First-principles data

At the DFT (r2SCAN) level, RbLiGeF6 (P312) shows an electron band mass of 0.66 m_e.